First-principles data

Q: What does r²SCAN, intrinsic part, bands filled at 300 K give for Zr3ZnN (space group #63)?
A: The spin Hall conductivity in r2SCAN with the spin along its own flow is 1 ħ/e S/cm and the spin Hall conductivity in r2SCAN is -21 ħ/e S/cm.

Task: estimate the r²SCAN+rVV10 result for YSc3S6 (space group #11).
Answer: volume 20.1 Å³ per atom